Calculated properties

According to PBEsol, silicon atoms randomly occupying aluminum lattice sites in ruthenium aluminide (Pm-3m) (24% of Al sites, equivalent to 11.8 per 100 total lattice sites) has a typical nearest-neighbour Si–Si separation of 3.04 angstrom, a typical dNN(Si→Al) of 2.94 angstrom, a typical dNN(Si→Ru) of 2.49 angstrom, a typical nearest-neighbour Al–Al separation of 2.92 angstrom, a typical dNN(Al→Ru) of 2.55 angstrom and a typical nearest-neighbour Ru–Ru separation of 2.89 angstrom.